DFT results

Q: What does r2SCAN+D3(BJ) give for Ta substituting for W in 2H-WS2 (space group P63/mmc) (1 in 8)?
A: The substitution energy E<sub>sub</sub> is -0.80 eV.

Q: What does MACE-MPA-0 (machine-learned potential) give for a Zn<sub>Hg</sub> center in HgSe (space group P3<sub>2</sub>21, no. 154) (1/12 substitution)?
A: The substitution energy E<sub>sub</sub> is -0.73 eV.

Q: What does PBE give for a Sr<sub>Ba</sub> center in As<sub>2</sub>BaCuZn (space group I-4m2, no. 119) (1/5 substitution)?
A: The substitution energy E<sub>sub</sub> is 0.24 eV.

Q: What does PBEsol give for B substituting for C (site 2 of 3) in Zr2W2C3 (space group R3m) (1 in 12)?
A: The substitution energy E<sub>sub</sub> is 0.09 eV.

Q: What does PBEsol give for Ga substituting for Ni (next to 8 Fe and 4 Pt) in Fe4CoPtNi2 (space group P4/mmm) (1 in 8)?
A: The substitution energy E<sub>sub</sub> is -0.57 eV.

Q: What does r2SCAN+D3(BJ) give for an O<sub>N</sub> center (next to 3 Si and 1 Zn) in N<sub>2</sub>SiZn (space group P3m1, no. 156) (1/18 substitution) (remark: doubtful: it includes the strain energy of another functional's geometry)?
A: The substitution energy E<sub>sub</sub> is 0.67 eV.

Q: What does PBEsol give for Te substituting for P in MnP-type FeP (space group Pnma) (under +4.5% of biaxial strain in the (001) plane, 1 in 16)?
A: The substitution energy E<sub>sub</sub> is 1.97 eV.

Q: What does MACE-MPA-0 (machine-learned potential) give for a P<sub>S</sub> center in ordered NbS<sub>0.5</sub>Se<sub>1.5</sub> (space group P3m1, no. 156) (1/4 substitution) (remark: doubtful: it includes the strain energy of another functional's geometry)?
A: The substitution energy E<sub>sub</sub> is 1.95 eV.

Q: What does SevenNet-0 (machine-learned potential) give for a Ga<sub>Ge</sub> center in C<sub>3</sub>GeSi<sub>3</sub>Sn (space group P3m1, no. 156) (1/4 substitution)?
A: The substitution energy E<sub>sub</sub> is 0.07 eV.

Task: estimate the LDA result for Mn substituting for Li in LiCd (space group Fd-3m) (1 in 16).
Answer: substitution energy E<sub>sub</sub> 2.00 eV

Q: What does MACE-MPA-0 (machine-learned potential) give for a Cl<sub>S</sub> center in SSiZr (space group P4/nmm, no. 129) (1/8 substitution)?
A: The substitution energy E<sub>sub</sub> is 0.95 eV.

Q: What does PBEsol give for an O<sub>N</sub> center (next to 4 Y) in BrCN<sub>3</sub>Y<sub>2</sub> (space group Cmmm, no. 65) (1/12 substitution) (remark: doubtful: it includes the strain energy of another functional's geometry)?
A: The substitution energy E<sub>sub</sub> is -2.37 eV.

Task: estimate the optB88-vdW result for an Al<sub>Sn</sub> center (site 2 of 4) in ordered SnS<sub>1.25</sub>Se<sub>0.75</sub> (space group P3m1, no. 156) (1/12 substitution) (remark: doubtful: it includes the strain energy of another functional's geometry).
Answer: substitution energy E<sub>sub</sub> -1.05 eV

Q: What does PET-OMat-S+D3(BJ) (machine-learned potential) give for Te substituting for Cl in Cs2AgSbCl6 (space group I4/mmm) (1 in 18)?
A: The substitution energy E<sub>sub</sub> is 2.91 eV.

Task: estimate the rev-vdW-DF2 result for a Pb<sub>Sb</sub> center (site 2 of 2) in ordered Sb<sub>2</sub>Se<sub>1.5</sub>Te<sub>1.5</sub> (space group P-1, no. 2) (1/12 substitution) (remark: doubtful).
Answer: substitution energy E<sub>sub</sub> -0.31 eV

Q: What does SCAN give for a P<sub>S</sub> center (next to 1 Cd and 3 Mg) in ordered Mg<sub>0.5</sub>Cd<sub>0.5</sub>S (space group P3m1, no. 156) (1/18 substitution) (remark: doubtful: it includes the strain energy of another functional's geometry)?
A: The substitution energy E<sub>sub</sub> is 3.37 eV.